Computed values

[r²SCAN] Mg4AlNbO8 [F-43m]: unit-cell edge length a = 8.348 Å, theoretical density = 3.940 g/cm³, mean NN distance = 1.895 Å
[HSE] RbLiZrF6 [P312, No. 149], in the RbLiTiF6 lattice: theoretical E_g^dir = 9.519 eV